Computed values

At the r2SCAN level, Zr9CoPd9Pb8Bi (P31m) shows a shear modulus of 48 GPa and a Young's modulus of 127 GPa.
At the r2SCAN level, TiFeZn intermetallic (P3m1) shows a shear modulus of 68 GPa and a Young's modulus of 173 GPa.
At the r2SCAN level, MnCoSi4 (manganese cobalt silicide) (P4/mmm) shows a shear modulus of 132 GPa and a Young's modulus of 320 GPa.
At the r2SCAN+rVV10 level, SrCdInSb2 (R-3m) shows a shear modulus of 22 GPa and a Young's modulus of 57 GPa.